r2SCAN+rVV10 predicts that CuSc2O3(TeO3) [Pc] has a density of 5.34 g/cm3, an E_hull (compound itself excluded from the hull) of 85 meV atom⁻¹ and a cohesive energy of 5.62 eV/atom.
r2SCAN+rVV10 predicts that HfP2Se7 [C2/m] has a density of 5.04 g/cm3, an E_hull (compound itself excluded from the hull) of 1 meV atom⁻¹ and a cohesive energy of 3.78 eV/atom.
r2SCAN+U gives MgNi4O8 [R-3m] a density of 4.76 g/cm3 and an E_hull (compound itself excluded from the hull) of 55 meV atom⁻¹.
DFT-r2SCAN predicts that InMoN2 [P63/mmc] has a density of 8.35 g/cm3, an E_hull (compound itself excluded from the hull) of 290 meV atom⁻¹, a cohesive energy of 4.48 eV/atom and a density of states at the Fermi energy of 0.41 per eV per atom.